Calculated properties

| Formula | Space group | System | Functional | DOS within ~0.2 eV of E<sub>F</sub> [states/eV per atom] |
|---|---|---|---|---|
| TiTa<sub>2</sub>W<sub>3</sub> | P2/m, monoclinic | (100) surface plane, 8.4-Å-thick slab | DFT-PBE | 1.134 |
| HfZrSe2Te2 | Cm | sheet, 1 layer | DFT (LDA) | 0.222 |
| HfMoC | P3m1, trigonal | (11-20) surface plane, 4.7-Å-thick slab | DFT-PBE | 0.632 |
| AuInSn | C2/m, monoclinic | - | DFT (r2SCAN) | 0.360 |